We ran DFT (r2SCAN) on CuPt-ordered GaP₀.₅As₀.₅ in R3m (under an applied pressure of 1.5 GPa) (remark: doubtful) and found that its mean electron effective mass is 0.15 m_e.
When Ca4Sn2S3O5 in Pm is calculated with DFT (PBEsol), the mean electron effective mass is 0.31 m_e.
We ran TASK on NaNCO in R3m (+1.2% biaxial strain in the (0001) plane) and found that its mean electron effective mass is 0.66 m_e.
We ran rev-vdW-DF2 on SbI3Cl8 in P-1 and found that its mean electron effective mass is 1.91 m_e.
We ran DFT (PBEsol) on Cd2 O8 Zr3 in C2/m and found that its mean electron effective mass is 0.47 m_e.
When As3 Ga2 In3 P2 in Imm2 is calculated with DFT (r2SCAN), the mean electron effective mass is 0.05 m_e.
When Cl2 Cr1 F1 in Immm is calculated with r2SCAN+rVV10 (remark: doubtful), the mean electron effective mass is 1.21 m_e.
When C14H12N2O4 in P-1 (+1.6% biaxial strain in the (001) plane) is calculated with HSE06+D3 (remark: doubtful: the cell may not be fully relaxed), the mean electron effective mass is 2.42 m_e.
We ran DFT (r2SCAN) on Mo1 O8 V2 in Cmm2 (+1.5% uniaxial strain parallel to [100]) (remark: doubtful) and found that its mean electron effective mass is 0.93 m_e.
We ran DFT (r2SCAN) on beta-Al2TiO5 in Cmcm (-1.2% biaxial strain in the (001) plane) and found that its mean electron effective mass is 2.42 m_e.
When Br1 H1 O1 Sr1 in P6₃mc is calculated with hybrid DFT (HSE06), the mean electron effective mass is 0.35 m_e.
When C1 Cd1 F1 O3 Rb1 in P-6m2 is calculated with r2SCAN+D3(BJ), the mean electron effective mass is 0.43 m_e.